1. trigonal AlSnS₂ in P3m1, #156: r2SCAN+rVV10 imaginary part of the interband dielectric function at 3 eV 4.2, imaginary part of the interband dielectric function at 5 eV 8.1
2. tetragonal BeIn₂S₄ in I4̄2m, #121: r2SCAN shifted to the HSE06 gap direct absorption edge (α = 1 μm⁻¹) 2.80 eV, calculated absorption onset relative to the band gap 0.05 eV, direct absorption edge (α = 10 μm⁻¹) 3.71 eV, absorption coefficient at 589 nm from direct transitions 0.00 per μm, ideal solar conversion efficiency of a 0.5 micron thick PV cell without phonon-assisted absorption 6.9 %
3. monoclinic CsLiPuS₃ in P2₁/m, #11: r2SCAN+rVV10 CBM effective mass 15.00 m₀
4. hexagonal CaHf₃N₄ in P6₃/mmc, #194: DFT (r2SCAN) reflectance at 450 nm 12 %, reflectance at 550 nm 74 %, reflectance at 633 nm 81 %, reflectance at 650 nm 79 %
5. orthorhombic YTh₂P₃ in Immm, #71: DFT (r2SCAN) shortest Y–P distance 2.87 Å, shortest Th–P distance 2.90 Å
6. monoclinic FrNaFe₂Cl₈ in C2/m, #12: r2SCAN+U+rVV10 atomic volume 30.3 Å³ per atom
7. orthorhombic FeCoNiIr in Pmmm, #47: DFT (r2SCAN) number of electrons in occupied 5d states per Ir atom 8.1, DOS-weighted average of E − EF over occupied Ir 5d states -3.26 eV
8. monoclinic CH₄EuNaO₇P₂ in P2₁/c, #14: r2SCAN+rVV10 mean Na Bader volume 8.5 Å³, mean Eu Bader volume 14.7 Å³, mean H Bader volume 3.4 Å³, mean C Bader volume 12.2 Å³, mean P Bader volume 3.3 Å³, mean O Bader volume 15.6 Å³
9. rhombohedral Ca₂Ni₆BP in R3̄m, #166: DFT (r2SCAN) free-carrier plasma energy without interband screening 2.51 eV, position of the lowest plasmon resonance 14.63 eV, −ε′/ε″ (633 nm) 0.34, solar energy absorption of an opaque layer 39 %, visible light transmittance of a 10 nm film 33 %, hyperbolic bandwidth 0.00 eV
10. tetragonal LaCu₂ in I4₁/amd, #141: DFT (r2SCAN) CIE 1976 lightness 83, a* coordinate in CIELAB color space 3, b* coordinate in CIELAB colour space 17, CIELAB chroma 17
11. tetragonal PtAu₂Zn in P4mm, #99: DFT (r2SCAN) CIE 1976 lightness 83, a* coordinate in CIELAB color space 2, b* coordinate in CIELAB colour space 11, CIELAB chroma 11
12. orthorhombic TiPt₂Ga₂ in Pmmn, #59: DFT (r2SCAN) orbital-resolved DOS at EF for Ti 3d (eV⁻¹ per Ti atom) 1.01, orbital-resolved DOS at EF for Pt 5d (eV⁻¹ per Pt atom) 0.27, orbital-resolved DOS at EF for Ga 4s (eV⁻¹ per Ga atom) 0.036, orbital-resolved DOS at EF for Ga 4p (eV⁻¹ per Ga atom) 0.28
13. monoclinic RbNaLaBr₅ in C2/c, #15: r2SCAN+rVV10 hole effective mass along a direction 3° from [101̄] 1.1 m₀, effective mass of holes in the b direction 19 m₀, hole effective mass along a direction 11° from [101] 20 m₀
14. orthorhombic FrAuS₂ in Cmcm, #63: r2SCAN+rVV10 shifted to the HSE06 gap real part of the refractive index for E ∥ a at 589 nm 1.79, real part of the refractive index for E ∥ b at 589 nm 2.32, RI at 589 nm (along c) 2.77
15. TiVSn4 in I4/mcm: DFT (r2SCAN) (remark: metallic, and in good metals electrons carry most of the heat) bulk-to-shear modulus ratio 1.73, longitudinal sound velocity vL 4.41 km s⁻¹, vt 2.52 km s⁻¹, average speed of sound 2.80 km s⁻¹, θD 298 K, minimum lattice thermal conductivity 0.67 W/m·K
16. tetragonal Tl₂CuAuSe₄ in I4̄, #82: r2SCAN+rVV10 density of states at the Fermi level with spin-orbit coupling 0.05 per eV per atom